| formula | symmetry | system | theory | remark | result |
|---|---|---|---|---|---|
| W2N | I41/amd | free-standing 0.8 nm diameter [100] nanowire, 18 atoms per repeat, as W12N6 | PBEsol + non-self-consistent spin-orbit coupling on rescaled r²SCAN geometries | partly reconstructed from the ideal cut | density of states at the Fermi level 0.639 states/(eV atom) |
| rupture of the Si–N bond of Si(OH)F₂-NHSiH₃ (a molecular model of silicon nitride) by the HF₂⁻ anion together with the NH₄⁺ cation in water | - | associative reaction path, 1 M etchant as a preformed complex, 3 added explicit waters | ωB97M-V/SMD//B3LYP-D4 | this method missed its lab check; ωB97M-V's Si-N barriers are far below those from measured etch rates | Gibbs energy barrier at 25 °C (largest rise from the reactants or any minimum reached first) 26.8 kJ/mol; log10 of the Eyring rate per bond in s⁻¹ (25 °C, 1 mol/L of preassociated etchant) 8.1 |
| alpha-cristobalite SiO₂ (101) surface carrying 4.9 × 10¹⁴ single silanols/cm² | - | band of the antisymmetric N-C stretch of CH3 bonded to N (mixed with the rock of CH3 bonded to N; 2 modes per cell) at the reacting site after the step O-SiMe3* + Sn(NMe2)4 → O-Sn(NMe2)3* + SiMe3(NMe2) (earlier: SiMe3(NMe2) binds at O-H and loses NMe2 as HNMe2), computational cell 1.6 nm² in area | r²SCAN+rVV10 | the product may have lower forms | mean length of the stretching bonds 1.458 Å; Cartesian force constant between the bond's two atoms (along the bond) 20.2 eV/Å²; share of the named motion in the band 66 % |
| additional S atom in a-MoN | - | in a single cell, at the maximum saddle of the easiest endless path, nearby N 1.64, Mo 2.30, Mo 2.42, Mo 2.44, Mo 2.71, Mo 2.72 Å, excluding zero-point vibrations | RPBE on rescaled r²SCAN geometries | not checked against measurements; a most stable site has a host atom moved to another place, and a lower one may have been missed; an unconverged hop may be higher; for H in metallic glasses such barriers are mostly above the measured ones; a learned potential made the glass | activation energy of diffusion 3.43 eV |
| ordered Mg₀.₁₂₅Zn₀.₈₇₅Se | #216 | Nb-on-Zn substitution, ordered compound, not a random alloy, Wyckoff site 4b, 4 × Se at d_avg = 2.47 Å | r²SCAN with HSE06 band edges | less sure for a partly filled d or f shell; a charge may not be stable; an unsure finite-size correction; the host's gap may be too narrow | transition level above valence band (+3/+2) 0.21 eV; transition level below conduction band (+3/+2) 2.28 eV |
| free-standing brookite TiO₂(210) slab with 4 cation layers | - | orientation given for a 9.2 × 5.4 × 5.1 Å bulk cell, each surface carrying 4 adsorbed HF per 73 Å² | r²SCAN on r²SCAN+rVV10 geometries | not checked against measurements | surface energy (mean of both faces, relative to the crystal and free HF at 0 K) -0.50 J/m2; energy change from the bare film (per HF taken up, negative if favorable) -1.603 eV |
| ordered In₀.₂₅Al₀.₇₅As | #215 | Ti-on-In substitution, ordered phase of the alloy | HSE06 | this method missed its lab check on levels | emission width at 300 K (hole capture at charge -1) 0.21 eV |
| C | Fd-3m | Fe on C's site, charge -1, spin 1/2, about C3v symmetry, nucleus: C with 4 C at 1.49 to 1.55 Å, 2.51 Å from the atom with the most spin, mean of 3 alike | r²SCAN on HSE06 geometries | - | net spin on the atom (in its Voronoi cell) -0.001 electrons |
| diamond cubic Si | Fd-3m | S on Si's site next to Zn on Si's site, net spin 1 μB at charge +1 and 0 μB at charge 0 | HSE06 | the carrier changes its orbital on the way; from an extrapolated curve; such barriers missed their lab check, and real ones can be far lower | classical capture barrier from the configuration-coordinate curves (electron capture at charge +1) 1.36 eV; Marcus capture barrier (electron capture at charge +1) 1.81 eV; classical capture barrier from the configuration-coordinate curves (hole capture at charge 0) 0.02 eV; Marcus capture barrier (hole capture at charge 0) 0.02 eV |
| SiHF₃* → SiF₃* + H* on Rh(100) | - | - | harmonic transition-state theory on r²SCAN+rVV10//rev-vdW-DF2 | the same calculation in rev-vdW-DF2 missed its lab check on barriers; it probably has a faster way to split; no saddle was found on the path | log10 of the forward rate constant in s⁻¹ (200 °C) 12.0; log10 of the forward rate constant in s⁻¹ (300 °C) 12.2; log10 of the forward rate constant in s⁻¹ (400 °C) 12.4; log10 of the backward rate constant in s⁻¹ (300 °C, per site at unit coverages) -1.8; log10 of the reaction probability per collision from the gas (300 °C) -0.4 |
| PF₃ surface species on a NiAl(100) slab with aluminum termination | - | - | detailed balance with unit sticking on optB88-vdW//rev-vdW-DF2 | the same calculation in rev-vdW-DF2 missed its lab check on binding energies | log10 of the desorption rate constant in s⁻¹ (200 °C) -9.0; log10 of the desorption rate constant in s⁻¹ (300 °C) -4.6; log10 of the desorption rate constant in s⁻¹ (400 °C) -1.6 |
| amorphous In-Ga oxide (In:Ga = 1:1) | - | Ga atom (bonded to 5 O; 3.37 Å from the defect) at an O vacancy holding one H (charge +1; as H on metal; the missing O was bonded to 2 In and 2 Ga; nearest metals Ga at 1.6 Å, In at 2.2 Å, In at 2.3 Å, Ga at 2.6 Å and Ga at 3.6 Å) | r2SCAN | such values missed their lab check; a learned potential made the glass | quadrupole coupling C_Q of ⁷¹Ga -17.9 MHz; field-gradient asymmetry η 0.78 |